First-principles data

When Al cluster with 2 atoms on Mo(110) (lowest-energy structure found, unreacted with the surface) is calculated with r2SCAN+rVV10 (remark: this method missed its lab check), the per-atom dissociation energy of the supported cluster into isolated adatoms is 0.18 eV, the E_(N−1) + E1 − EN (adsorbed clusters and isolated adatom) is 0.36 eV, the formation energy per atom relative to the bulk metal is -0.65 eV and the average binding energy per atom of the supported cluster, free-atom reference (positive = bound) is 4.39 eV.
When Mn on Ga's site in β-Ga2O3 (C2/m) (charge +1, spin 3/2, on the Ga site with 6 O at a mean 2.00 Å, about Cs symmetry, nucleus: Ga with 4 O at 1.82 to 1.87 Å, 3.35 Å from the atom with the most spin, mean of 2 alike) is calculated with DD-PBE0 on HSE06 geometries (remark: the isotropic part lacks core polarization), the ⁶⁹Ga isotropic hyperfine coupling is 8.94 MHz and the dipolar hyperfine coupling T(⁶⁹Ga) (A∥ = A_iso + 2T) is 0.87 MHz.
When an O atom (bonded to C, and to Zn of the surface) of intact adsorbed acetic acid on bare non-crystalline InGaZnO4 (surface coverage 0.86 nm⁻²) is calculated with HSE06 ΔSCF on r2SCAN+rVV10 geometries (remark: its lab check passed, but had no case like this; one small patch, and a learned potential made the glass; at best metastable, as a reacted form is lower), the O 1s BE (vs. E_vac of the adsorbate-free surface, one-point calibration to experiment) is 538.02 eV and the O 1s binding energy shift relative to the substrate peak is 1.97 eV.
When the ferroelectric orthorhombic phase of HfO2 with 50% Zr on cation sites, the dopants filling neighbouring cation layers perpendicular to [100] one after another (unstrained Hf16Zr16O64 supercell) is calculated with r2SCAN+rVV10, the computed electronic band gap (counting any defect levels) is 4.56 eV.
We ran HSE06 on the Os interstitial (Os(i)) in silicon (charge +1, spin 1/2, about D2d symmetry, nucleus: Si with 4 Si at 2.36 to 2.38 Å and 1 Os at 2.75 Å, 2.75 Å from the atom with the most spin, mean of 2 alike) (remark: sensitive to the k-mesh; rough, as it's sensitive to the k-mesh; the isotropic part lacks core polarization) and found that its smallest-magnitude principal value of the ²⁹Si hyperfine tensor is 3.09 MHz, its middle principal silicon-29 HFC value by magnitude is 5.88 MHz and its ²⁹Si A-tensor eigenvalue of greatest magnitude is 6.95 MHz.
When Al(CH3)Cp adsorbed on Al-terminated RuAl(100) is calculated with RPBE//rev-vdW-DF2 (remark: the same calculation in rev-vdW-DF2 missed its lab check), the energy of formation from Al(s), CH4(g) and H2(g) is 7.26 eV.
When an O atom (bonded to 2 Si at 1.61 to 1.62 Å with an angle of 139°; 5.7 Å into the amorphous SiO2 from the interface) in a stack of SiO2 on Si(001) is calculated with r2SCAN ΔSCF on HSE06 geometries (remark: atoms' shifts narrowly missed their lab check; one small model of the interface), the ΔEB(O 1s) referenced to the average line position inside the a-SiO2 layer is -0.03 eV.
We ran transition-state theory on HSE06-D3(BJ)//r2SCAN+rVV10 with a ωB97M-V cluster correction on the etch step (*O)SiF3 + H2O(g) + H2O(g) → *OH + H2O(g) + SiF3(OH)(g) (H2O breaking the last Si-O back bond, with a second H2O as the proton's relay; once the site has reacted with 2 HF) on OH-terminated amorphous SiO2 (4.1 OH nm⁻²) (Si center with bond distances of 1.56, 1.57 and 1.57 Å to F and 1.60 Å to O before reaction, 1.60 Å bond cleaved, 1.45 nm² simulation cell) (remark: r2SCAN+rVV10 missed its lab check on barriers; one patch of a glass that a learned potential made; one site of one small amorphous model; the products lie above the transition state; the surface is metastable, as it has a lower form) and found that its log10 of the forward rate constant (s⁻¹) at 25 °C, starting from the adsorbed reactant is 2.0, its log10 of the forward rate constant (s⁻¹) at 250 °C, starting from the adsorbed reactant is 7.2 and its log10 of the forward rate constant (s⁻¹) at 600 °C, starting from the adsorbed reactant is 10.1.
When Bi-doped tetragonal (P42/nmc) Hf0.5Zr0.5O2 with Bi on 12.5% of cation sites and compensating vacancies on 3.12% of O sites (zero external stress, random alloy modelled by one Hf14Zr14Bi4O62 SQS) is calculated with r2SCAN+rVV10 (remark: the tetragonal cell is distorted, and is tetragonal only on average), the effective number of nearest neighbors of Bi is 5.6, the average first-shell bond length of Bi is 2.294 Å, the effective number of nearest neighbors of Hf is 6.4, the average first-shell bond length of Hf is 2.125 Å, the effective number of nearest neighbors of Zr is 6.6 and the average first-shell bond length of Zr is 2.153 Å.
When an O atom (bonded to 3 In and 1 Zn; 3.27 Å from the defect) at interstitial H (charge +1; as a hydroxyl; nearest metals Ga at 2.5 Å, In at 2.6 Å, In at 2.6 Å, Zn at 2.8 Å and In at 2.9 Å) in non-crystalline In–Ga–Zn oxide with [In]:[Ga]:[Zn] = 2:1:1 is calculated with LAK on r2SCAN geometries (remark: such values missed their lab check; a learned potential made the glass), the ¹⁷O quadrupole coupling constant (C_Q) is -3.40 MHz.
We ran ωB97M-V//r2SCAN+rVV10 on the reaction Hf(NMe2)4 → HfC8H24N4(H)* (in which the surface's O-H bond parts, with what it took from the surface in brackets; Hf(NMe2)4 = tetrakis(dimethylamido)hafnium) at a full inhibitor layer of benzenethiol (bound by PhSH + OH* → C6H5S* + H2O; 4.2 per nm²), less one molecule per cell, on amorphous HfO2 surface with an OH density of 6.7 nm⁻² (simulation cell cross-section 1.19 nm²) (remark: not checked against measurements; an unconfirmed saddle; one patch of a glass that a learned potential made) and found that its apparent activation energy relative to the separated reactants is -1.01 eV, its reaction barrier from the adsorbed state is 0.06 eV and its transition-state energy difference between the inhibited and uninhibited surfaces (inhibited − uninhibited, each at its best site) is 1.64 eV.
We ran CCSD(T)//ωB97X-D3(BJ) on the gas-phase dissociative electron attachment e⁻ + GeF → Ge + F⁻ (remark: not checked against measurements; an atom's spin-orbit lowering may be too small) and found that its thermochemical reaction threshold ΔE(0 K) is 1.89 eV.
We ran HSE06 on r2SCAN+rVV10 geometries on La-Ta co-doped m-HfO2 (P21/c), 6.25 cat% La and 6.25 cat% Ta (zero external stress, random alloy modelled by one Hf28La2Ta2O64 SQS) (remark: not checked against measurements) and found that its computed electronic band gap (counting any defect levels) is 5.21 eV.
We ran optB88-vdW//rev-vdW-DF2 on the reaction BH3* → BH2* + H* on Ir(111) (remark: the same calculation in rev-vdW-DF2 missed its lab check; the saddle is mainly another motion than the bond's breaking; further bonds break past the saddle) and found that its activation energy (Ea) relative to the adsorbed reactant state is 0.00 eV and its transition-state energy relative to the gas-phase reactant is -2.49 eV.
We ran r2SCAN+rVV10 on AlMe3 adsorbed on TiN(111), with a full layer of F in the places of the next N (coverage 1.08 per nm², intact) (remark: an idealized termination) and found that its adsorbate net charge from Bader analysis is 0.05 e and its adsorbate-induced work-function shift, Δφ is 0.53 eV.
We ran PBEsol on r2SCAN geometries on an Ni atom inserted into amorphous CaMgSi2O6 (most stable site in each amorphous cell, cell-averaged) (remark: not checked against measurements; a learned potential made the glass) and found that its (+1/+2) level relative to the valence band maximum is 1.46 eV, its (0/+1) level relative to the valence band maximum is 2.38 eV and its (-1/0) level relative to the valence band maximum is 3.61 eV.
We ran B2GP-PLYP-D3(BJ)//ωB97X-D3(BJ) on the gas-phase dissociative ionization e⁻ + C(OH)2 → C(OH) + OH⁺ + 2 e⁻ (remark: not checked against measurements) and found that its thermochemical reaction threshold ΔE(0 K) is 17.50 eV.
We ran transition-state theory on HSE06-D3(BJ)//r2SCAN+rVV10 on the reaction O-H* + Ru(EtCp)2 → O-Ru(EtCp)* + EtCpH (Ru(EtCp)2 = bis(ethylcyclopentadienyl)ruthenium) on amorphous Al2O3 with 7.2 OH per nm² (1.11 nm² cell, gas at 10 Pa) (remark: not checked against measurements; one patch of a glass that a learned potential made; the slab has a lower form) and found that its Arrhenius desorption energy E_des of the gaseous product, T = 250 °C is 0.80 eV and its log10 k in s⁻¹ for the product desorption step at 250 °C is 12.5.
We ran ωB97M-V/SMD//B3LYP-D4 on the SiO2 cluster model Si(OSiH3)(OH)2-OSiH3 in the intermediate state of its Si–O bond-breaking reaction with OH⁻ in water (3 further explicit waters, etchant at 1 mol/L, associative path; at this point: adduct) and found that its Si–O(leaving group) Wiberg bond index is 0.51, its IAO charge on the central Si atom is 1.85 e and its leaving O atom charge (IAO) is -1.02 e.
We ran CCSD(T)//PBE0-D3(BJ) on the gas-phase reaction WBr4 + NH3 → WBr3(NH2) + HBr (remark: not checked against measurements) and found that its reaction enthalpy ΔHr at T = 298 K is 47.5 kJ mol⁻¹.
We ran RPBE on rescaled rev-vdW-DF2 geometries on substitutional In at a top-layer Si site of the Si-terminated IrSi(011) surface (lattice parameters b < a < c) (remark: the same calculation in rev-vdW-DF2 missed its lab check on pure metals) and found that its energy change on replacing one silicon atom with indium drawn from gaseous InH3 less 3/2 H2, the removed atom going to solid silicon is -1.00 eV.
We ran optB86b-vdW on r2SCAN geometries on W in solid solution in titanium diboride (P6/mmm, hexagonal) (chemical potentials bounded by the elemental phases or spontaneous vacancy formation, competing compounds not considered) (remark: not checked against measurements; may not be converged with the cell's size; this route is in doubt) and found that its equilibrium Ea for interstitial diffusion from the ground-state site, Ti-rich is 12.32 eV and its equilibrium Ea for interstitial diffusion from the ground-state site, B-rich is 15.61 eV.
We ran optB88-vdW//rev-vdW-DF2 on scission of CH3CH2CH3* into CH3CH2CH2* and H* on the (011) face of PtSi terminated by Si (axes b < a < c) (remark: not checked against measurements) and found that its reaction energy E_rxn, non-interacting separate adsorbates is -0.99 eV.
We ran PBEsol + transition-state theory with r2SCAN vibrations on Al3Ru2 (I4/mmm, tetragonal) (Al excess of 0.2 at.%) (remark: the same calculation in r2SCAN missed its lab check on diffusion in compounds; uses lower magnetic states in which it wasn't relaxed; a lower path may exist) and found that its Ea(Ru, ∥ c, 300 °C) for net transport, non-tracer is 3.66 eV, its log₁₀(Dc / cm² s⁻¹) for net Ru transport at 100 °C (non-tracer) is -52.6, its log₁₀(Dc / cm² s⁻¹) for net Ru transport at 300 °C (non-tracer) is -35.3 and its log₁₀(Dc / cm² s⁻¹) for net Ru transport at 400 °C (non-tracer) is -30.5.
We ran B2GP-PLYP-D3(BJ)//ωB97X-D3(BJ) on the gas-phase dissociative ionization e⁻ + SbH2(SiMe3) → SbH(SiMe3)⁺ (rearranged) + H + 2 e⁻ (remark: not checked against measurements) and found that its thermochemical reaction threshold ΔE(0 K) is 10.24 eV.
We ran ωB97M-V/C-PCM//B3LYP-D4 on the aqueous reaction of water with the GeS2 model cluster GeH2(OH)-SGeH3 that breaks the Ge–S bond (extra explicit H2O: 3, medium: pure water, mechanism: associative) (remark: this method missed its lab check) and found that its G_rel of the reactant complex (RC) at 25 °C, with the infinitely separated reactants set to zero is 18.0 kJ mol⁻¹, its G_rel of the 1st TS (Ge–O formation with 3-fold H transfer, 25 °C, separated reactants as reference) is 96.0 kJ mol⁻¹, its free energy ΔG of the reaction intermediate referenced to infinitely separated reactants (adduct, 25 °C) is 90.4 kJ mol⁻¹ and its G_rel of the product complex (25 °C, reference: infinitely separated reactants) is 42.7 kJ mol⁻¹.
We ran LAK on r2SCAN geometries on a Zn atom (bonded to 5 O at 2.02 to 2.23 Å) in amorphous In-Ga-Zn oxide (In:Ga:Zn = 1:1:4) (defect-free, quenched sample 2) (remark: such values missed their lab check; a learned potential made the glass) and found that its ⁶⁷Zn C_Q is 9.7 MHz.
When W(CO)6 adsorbate on a fluorinated m-ZrO2(-111) slab, 18.0 F atoms/nm² (molecular adsorption, coverage 0.75 nm⁻²) is calculated with RPBE-D3//r2SCAN+rVV10 (remark: not checked against measurements; the surface is metastable, as it has a lower form; a bond of the surface opens), the energy of adsorption, negative when adsorption is favorable is -0.38 eV.
When the Ru adatom defect in free-standing monolayer MoS2 (2H phase) is calculated with r2SCAN+rVV10 (remark: such values missed their lab check), the (0/+1) level relative to the valence band maximum is 0.56 eV, the (0/+1) level's depth below the conduction band minimum is 1.21 eV, the absolute (+1/0) transition level (vacuum level = 0) is -5.60 eV, the (-1/0) level relative to the valence band maximum is 1.62 eV, the (-1/0) level's depth below the conduction band minimum is 0.15 eV and the absolute (0/-1) transition level (vacuum level = 0) is -4.54 eV.
We ran TASK on r2SCAN geometries on SiGe (F-43m) with Ga on 3.12% of the Si sites (7.3×10²⁰ cm⁻³) (ordered alloy, periodic array of neutral dopants, at the undoped r2SCAN lattice, no spin-orbit coupling) (remark: not checked against measurements) and found that its depth of the Fermi level below the VBM (pristine host, same hole density, compensating jellium) is 0.329 eV.
When the gas-phase dissociative electron attachment e⁻ + GaMeCl → GaMe + Cl⁻ is calculated with PBE0-D3(BJ)//ωB97X-D3(BJ) (remark: not checked against measurements), the thermochemical reaction threshold ΔE(0 K) is -0.50 eV.
We ran RPBE on r2SCAN geometries on S replacing Cu at the coherent twin interface with (111) twin plane in copper (Fm-3m, cubic) (remark: not checked against measurements) and found that its E_seg at the site nearest the fault plane, negative for binding is -0.063 eV.